Simulation summary

With HSE06, we obtain for orthorhombic MgSc₂O₄ (Imma) a theoretical smallest valence-to-conduction band gap at the same k-point of 6.181 eV, a shear modulus (VRH average) of 68.87 GPa, a Young's modulus (Voigt–Reuss–Hill average) of 181.3 GPa, an isotropic Poisson ratio (VRH) of 0.316, a longitudinal sound speed in the polycrystalline material of 8.441 km s⁻¹ and a polycrystalline transverse sound velocity of 4.374 km s⁻¹. With r2SCAN+rVV10, we obtain for Cd3HgBe2Te6 (P3m1) a theoretical smallest valence-to-conduction band gap at the same k-point of 0.921 eV. With r2SCAN+D3(BJ), we obtain for tetragonal MgSe (P4₂/mnm) (biaxially strained by +1.6% in the (100) plane) an elastic strain energy of 0.167 meV atom⁻¹ and an average in-plane normal stress (+ tensile, − compressive) of 0.365 GPa. With r2SCAN, we obtain for rhombohedral ordered Sn₀.₄Si₀.₂Ge₀.₄ (R3m) (under 2 GPa pressure) a density of electronic states g(E) within roughly 0.2 eV on either side of the Fermi level of 0.086 states/eV per atom. Calculations on triclinic ordered Si₀.₅Ge₀.₅O₂ (P1) (biaxially strained by +0.5% in the (100) plane) with r2SCAN (remark: without LO-TO splitting) yield a highest phonon wavenumber at q = 0 (without LO–TO splitting) of 1116 cm-1. Calculations on tetragonal Cs₂O₈IBr (I4̄m2) (+1.5% (001) biaxial strain, out-of-plane dimension fixed) with PBEsol yield a theoretical smallest valence-to-conduction band gap at the same k-point of 2.532 eV. Calculations on HfTi3N4 (Pm-3m) with HSE06 yield a density of electronic states g(E) within roughly 0.2 eV on either side of the Fermi level of 0.301 states/eV per atom. With mBJ, we obtain for tetragonal Cs₄NaLi₃Se₄ (I4̄2m) a harmonic mean of the directional hole effective masses of 1.377 m_0. With rSCAN, we obtain for monoclinic Li₆YLuAs₄ (C2/m) a theoretical band gap of 0.4 eV. With PET-MAD-S 1.6 (machine-learned potential), we obtain for monoclinic Cu₂Ga₂STe₃ (C2) a formation energy of -0.4 eV atom⁻¹. With MACE-MPA-0 (machine-learned potential), we obtain for Cd2Zn3S2Se3 (Imm2) a bulk modulus of 53 GPa. With BLYP, we obtain for rhombohedral KRuSe₂ (R3m) a density of electronic states g(E) within roughly 0.2 eV on either side of the Fermi level of 1.188 states/eV per atom and a Fermi-surface average of vF of 1.703 10⁵ m/s. With r2SCAN, we obtain for GaAl6Sb4As3 (R3m) a harmonic mean of the directional hole effective masses of 0.227 m_0. With r2SCAN, we obtain for orthorhombic TaAlRu₃ (Cmcm) a density of electronic states g(E) within roughly 0.2 eV on either side of the Fermi level of 0.530 states/eV per atom. Calculations on Fe3Ni3Zn2C2 (Fmmm) with r2SCAN yield a formation energy of 0.0 eV atom⁻¹. Calculations on orthorhombic CdGePAs (I2₁2₁2₁) with PBEsol yield a shear modulus (VRH average) of 32.58 GPa, a Young's modulus (Voigt–Reuss–Hill average) of 84.08 GPa, an isotropic Poisson ratio (VRH) of 0.290, a longitudinal sound speed in the polycrystalline material of 4.636 km s⁻¹ and a polycrystalline transverse sound velocity of 2.520 km s⁻¹. Calculations on trigonal Pd₂Cd₃ (P3̄m1) with r2SCAN yield a length of lattice vector a of 4.537 Å, a unit cell dimension c of 5.506 Å, a ρ_calc of 9.304 g/cm³ and a mean nearest-neighbour distance of 2.740 Å. Calculations on orthorhombic NbIr (Cmcm) with PBEsol yield a length of lattice vector a of 2.873 Å, a unit-cell parameter b of 10.02 Å, a unit cell dimension c of 4.461 Å, a ρ_calc of 14.76 g/cm³ and a mean nearest-neighbour distance of 2.597 Å. In experiments on NbIr (L1_0, P4/mmm), the density is 15.2 g/cm³. Calculations on rhombohedral ordered Mg₀.₅Cd₀.₅S (R3m) (under uniaxial strain of +1% in the [0001] direction) with G0W0+BSE yield a n_BSE(589 nm) of 2.326. With r2SCAN, we obtain for hexagonal SrAgAuAl₃ (P6₃/mmc) a ρ_calc of 6.556 g/cm³, a mean nearest-neighbour distance of 2.811 Å, a length of lattice vector a of 5.627 Å, a unit cell dimension c of 8.747 Å, a mean interatomic distance between silver and its 6 nearest neighbouring atoms of 2.724 Å and a mean interatomic distance between gold and its 6 nearest neighbouring atoms of 2.724 Å. Calculations on monoclinic Sr₂CaSSe₂ (C2/c) with PBEsol yield a bulk modulus of 50 GPa. With HSE06, we obtain for tetragonal YBaCuFeO₅ (P4mm) (+2% axial strain along [001] at fixed cross-section) (remark: not the ground state; doubtful) a theoretical band gap of 1.0 eV. With r2SCAN, we obtain for tetragonal SrPbCl₄ (P4/mmm) (at the lattice parameters of BaPbCl₄) an average high-frequency dielectric constant of 3.365, a static refractive index n(0) averaged over directions of 1.835 and a double refraction (ne − no) of -0.033. Calculations on orthorhombic TaVGa₂ (Amm2) with r2SCAN yield a softest optical mode frequency at q = 0 (negative if unstable) of 67.13 cm-1.